We ran HSE06 + SOC on ZrI2 (space group Pmn21) and found that its relaxation-time-normalized electrical conductivity of the undoped crystal parallel to the c axis at 300 K is 8.2e-06 ×10¹⁸ per Ω m s.

We ran r2SCAN on 197Au Mössbauer spectroscopy of AuAgSc3 (space group Cmcm) and found that its nuclear quadrupole splitting of Au is -0.57 mm/s, its Au-site Vzz is -5.40 ×10²¹ V/m² and its asymmetry parameter η of the Au EFG tensor is 0.16.

When Ni2Pd3 (space group C2/c) is calculated with r²SCAN + SOC, the magnetocrystalline anisotropy constant is 0.036 MJ/m³ and the magnetocrystalline anisotropy (MCA) is 0.0077 meV per magnetic atom.

When 197Au Mössbauer spectroscopy of Sn4AuPt3La2 (space group P-4m2) is calculated with r2SCAN, the nuclear quadrupole splitting of Au is -1.00 mm/s, the Au-site Vzz is -9.44 ×10²¹ V/m² and the asymmetry parameter η of the Au EFG tensor is 0.00.

We ran r²SCAN with HSE06 band edges on a native Sc interstitial in Sc2O2S (space group P6_3/mmc) (at the defect's most favorable μ limit) (remark: further charges may be stable) and found that its formation energy (charge +3, Fermi level at VBM) is -1.37 eV and its formation energy (charge +2, Fermi level at VBM) is 0.64 eV.

When SnIn8Ag2 (space group P-1) is calculated with r2SCAN, the hull distance is 57 meV atom⁻¹.

When CuRh6Ni5 (space group Immm) is calculated with r²SCAN + SOC, the orbital moment per Cu atom (M ∥ c) is 0.003 Bohr magnetons.

When CuFeLaSi2 (space group I-4m2) is calculated with r²SCAN + SOC, the magnetocrystalline anisotropy constant is 0.061 MJ/m³ and the magnetocrystalline anisotropy (MCA) is 0.033 meV per magnetic atom.